With r²SCAN, we obtain for LaPu2N4 (Cmc2_1) an effective density of states at the valence band edge at room temperature of 3e+20 cm⁻³, an energy separation to the next valence band of the same spin of 0.00 eV and an E_VBM − E_VBM(opposite spin) of 0.51 eV.
With r2SCAN+rVV10, we obtain for Li2TlReCl8 (P-1) an effective density of states at the valence band edge at room temperature of 6.5e+19 cm⁻³, an energy separation to the next valence band of the same spin of 1.37 eV and an E_VBM − E_VBM(opposite spin) of 0.21 eV.